Calculated properties

rev-vdW-DF2 run on solid Sn(C8H4F13S)4 (C8H4F13S has SMILES FC(F)(F)C(F)(F)C(F)(F)C(F)(F)C(F)(F)C(F)(F)CC[S-]), molecular crystal, space group C2/c, Z = 2 in the primitive cell finished: mean Sn-S bond length = 2.433 Å, shortest intermolecular F-H contact = 2.36 Å, shortest intermolecular S-S contact = 3.57 Å, shortest intermolecular F-F contact = 2.71 Å, shortest intermolecular Sn-S contact = 4.17 Å
rev-vdW-DF2 run on solid Sn(S2CNEt2)2(Me)2, molecular crystal, space group C2/c, 6 formula units per primitive cell finished: mean Sn-S bond length = 2.581 Å, mean Sn-C bond length = 2.152 Å, shortest intermolecular S-H contact = 2.72 Å, shortest intermolecular S-S contact = 3.50 Å, shortest intermolecular C-H contact = 2.75 Å, shortest intermolecular Sn-S contact = 4.10 Å
rev-vdW-DF2 run on solid Sn(C4H9)2(C4H6S2) (C4H9 has SMILES [CH2-]CCC, C4H6S2 has SMILES CC([S-])=C(C)[S-]), molecular crystal, space group P1̄, Z = 4 in the primitive cell finished: mean Sn-S bond length = 2.498 Å, mean Sn-C bond length = 2.179 Å, shortest intermolecular S-H contact = 2.71 Å, shortest intermolecular S-S contact = 3.42 Å, shortest intermolecular H-H contact = 2.07 Å, shortest intermolecular Sn-S contact = 3.01 Å
rev-vdW-DF2 run on solid Sn(C6H11S)4 (C6H11S has SMILES [S-]C1CCCCC1), molecular crystal, space group P42/n, Z = 2 in the primitive cell finished: mean Sn-S bond length = 2.422 Å, shortest intermolecular H-H contact = 2.10 Å, shortest intermolecular S-H contact = 2.91 Å, shortest intermolecular C-H contact = 3.01 Å